Simulation summary

A surface Si atom (bonded to 3 O, and to O of the adsorbate; 1.2 Å below the adsorbate-free surface's top heavy atom) beside adsorbed atomic O on α-quartz SiO2(10-10) with 7.6 vicinal ≡Si-OH per nm² (coverage 0.76 per nm²) was studied in r2SCAN on r2SCAN+rVV10 geometries (remark: at best metastable, as a reacted form is lower; a bond of the surface opens), where its Bader charge on Si in the ground state equals 3.22 e and its Bader charge of Si with the core hole (hole charge included) equals 3.47 e.
Within r2SCAN meta-GGA, N on C's site next to Sc on Si's site in 4H-SiC [P63mc] (4H polytype, charge 0, on the C site with 4 Si at 1.88 to 1.90 Å and the Si site with 4 C at 1.88 to 1.89 Å) is found to have a mean Bader charge per atom for 3 Si atoms lying 2.3 Å from the defect center of 2.79 e, a mean Bader charge per atom for 3 C atoms lying 2.7 Å from the defect center of -2.63 e, an atoms-in-molecules (AIM) charge of one carbon atom 2.8 Å from the defect's center of -2.71 e, an atoms-in-molecules (AIM) charge of one carbon atom 3.1 Å from the defect's center of -2.73 e, a mean Bader charge per atom for 2 Si atoms lying 3.3 Å from the defect center of 2.74 e and a mean Bader charge per atom for 2 C atoms lying 3.5 Å from the defect center of -2.74 e.
A Si atom (in C3H9Si; bonded to 3 C, and to O of the surface) of the adsorbed product of the step O-H* + SiMe3(NMe2) → O-SiMe3* + HNMe2 on ZnO(10-10) (wurtzite), hydroxylated, with 3.0 terminal OH/nm², 3.0 bridging OH/nm² and 3.0 H2O/nm² (coverage 0.75 per nm²) was studied in r2SCAN on r2SCAN+rVV10 geometries (remark: the product may have lower forms), where its Bader charge on Si in the ground state equals 2.90 e, its Bader charge of Si with the core hole (hole charge included) equals 2.30 e and its change in adsorbate Bader electron population from the ground state to the core-hole state (overestimates electron transfer) equals 0.25.
Within r2SCAN on r2SCAN+rVV10 geometries, a Si atom (in C4H13N2Si; bonded to H and 2 N, and to O of the surface) of the adsorbed product of the step O-H* + SiH(NMe2)3 → O-SiH(NMe2)2* + HNMe2 on hydroxylated monoclinic ZrO2(-111), with 4.5 bridging OH per nm² (coverage 0.75 per nm²) (remark: the product may have lower forms) is found to have a Bader charge on Si in the ground state of 3.00 e, a Bader charge of Si with the core hole (hole charge included) of 2.80 e and a change in adsorbate Bader electron population from the ground state to the core-hole state (overestimates electron transfer) of 0.29.
Within r2SCAN meta-GGA, Si replacing Au (SiAu) in AuAl2 [Fm-3m] is found to have a Si Bader charge of -2.83 e, a local magnetic moment on Si of 0 μB, an Ω_rel of -1.6 Å³ and a minimum Si-Al distance of 2.65 Å.
an extra Si atom in amorphous Pd80Si20 (relaxed from the largest voids, mean over sites) was studied in r2SCAN meta-GGA (remark: a learned potential made the glass), where its electrons lost by Si at the lowest-barrier hop's transition state (Bader analysis) equals 1.30 e, its Bader volume of Si at the saddle point of the lowest-barrier hop equals 9.1 Å³, its magnetic moment of Si at the easiest hop's saddle equals 0 μB and its first-neighbor distance of Si at the saddle of the hop with the lowest activation energy equals 2.26 Å.
Within r2SCAN meta-GGA, Mg on Ga's site next to Si on Ga's site in zinc-blende GaAs [F-43m] (charge 0, atom: Si with 4 As at 2.35 to 2.40 Å, part of the defect) is found to have a ground-state Bader charge of Si of 1.20 e.
A surface Si atom (bonded to 3 N, and to O of the adsorbate; 3.8 Å below the adsorbate-free surface's top heavy atom; one of 2 alike) beside adsorbed atomic O on amorphous Si3N4 with 4.3 F and 4.3 NH per nm² (coverage 0.86 per nm²) was studied in r2SCAN on r2SCAN+rVV10 geometries (remark: one small patch, and a learned potential made the glass; the surface is metastable, as it has a lower form; a bond of the surface opens), where its Bader charge on Si in the ground state equals 3.12 e, its Bader charge of Si with the core hole (hole charge included) equals 3.21 e and its CLS_max − CLS_min for Si 2p3/2 over like atoms (initial state) equals 0.34 eV.
Within r2SCAN on r2SCAN+rVV10 geometries, a surface Si atom (bonded to 3 Si, and to Cl of the adsorbate; 1.6 Å below the adsorbate-free surface's top heavy atom) beside reacted ZrCl4 (split into Cl3FZr (with F from the slab, on F) and Cl (on Si)) on fluorine-passivated Si(111) surface with one F per outermost Si atom (coverage 0.87 per nm²) (remark: an idealized termination; other products may be lower) is found to have a Bader charge on Si in the ground state of 0.65 e and a Bader charge of Si with the core hole (hole charge included) of -0.57 e.
Si on Zr's site in amorphous ZrB2 (mean over sites) was studied in r2SCAN meta-GGA (remark: a learned potential made the glass), where its q_Bader(Si) equals 0.54 e, its Si Bader volume equals 14.1 Å³, its Si magnetic moment equals 0 μB and its shortest interatomic distance from Si equals 2.09 Å.
Within r2SCAN on r2SCAN+rVV10 geometries, a Si atom (bonded to 3 H and N) of intact adsorbed SiH3(NEt2) on 0.25 ML O(fcc)/Ir(111)-(2×2) (coverage 0.98 per nm²) (remark: at best metastable, as a reacted form is lower) is found to have a Bader charge on Si in the ground state of 2.72 e, a Bader charge of Si with the core hole (hole charge included) of 2.01 e and a change in adsorbate Bader electron population from the ground state to the core-hole state (overestimates electron transfer) of 0.45.
Within r2SCAN on r2SCAN+rVV10 geometries, a Si atom (in SiH2; bonded to 2 H, and to 2 O of the surface) of the adsorbed product of the step O-H* + O-SiH3* → (O)2SiH2* + H2 (earlier: SiH3(NiPr2) binds at O-H and loses NiPr2 as HNiPr2) on hydroxylated α-Al2O3(0001) termination with 15.3 μ-OH/nm² (coverage 0.73 per nm²) (remark: the product may have lower forms) is found to have a Bader charge on Si in the ground state of 2.96 e, a Bader charge of Si with the core hole (hole charge included) of 2.65 e and a change in adsorbate Bader electron population from the ground state to the core-hole state (overestimates electron transfer) of 0.50.
Within r2SCAN on r2SCAN+rVV10 geometries, a surface Si atom (bonded to Si and 4 Ti, and to Ti of the adsorbate; level with the adsorbate-free surface's top heavy atom; one of 2 alike) beside intact adsorbed TiI4 on bare C54-TiSi2(001) (coverage 0.64 per nm²) (remark: the thin slab distorts; the surface is metastable, as it has a lower form; partly dissociated, with a bond stretched by over 18%) is found to have a Bader charge on Si in the ground state of -0.61 e and a Bader charge of Si with the core hole (hole charge included) of -1.13 e.
A Si atom (in H7NSi3; bonded to 2 H and N, and to O of the surface; one of 2 alike) of reacted trisilylamine (split into H8NSi3 (on Hf and O) and H (on Hf)) on bare monoclinic HfO2(001) (coverage 0.95 per nm²) was studied in r2SCAN on r2SCAN+rVV10 geometries (remark: the surface is metastable, as it has a lower form; other products may be lower), where its Bader charge on Si in the ground state equals 2.89 e, its Bader charge of Si with the core hole (hole charge included) equals 2.50 e, its change in adsorbate Bader electron population from the ground state to the core-hole state (overestimates electron transfer) equals 0.34 and its CLS_max − CLS_min for Si 2p3/2 over like atoms (initial state) equals 0.27 eV.
A Si atom (in H2ISi; bonded to 2 H and I, and to Cl of the surface) of reacted SiH2I2 (split into ClH2ISi (with Cl from the slab, with no bond to the surface) and I (on Ge)) on Si0.5Ge0.5(100)-(2×1):Cl with one Cl per dimer atom (coverage 0.82 per nm²) was studied in r2SCAN on r2SCAN+rVV10 geometries (remark: one random arrangement of the alloy; other products may be lower), where its Bader charge on Si in the ground state equals 2.57 e, its Bader charge of Si with the core hole (hole charge included) equals 1.48 e and its change in adsorbate Bader electron population from the ground state to the core-hole state (overestimates electron transfer) equals 0.50.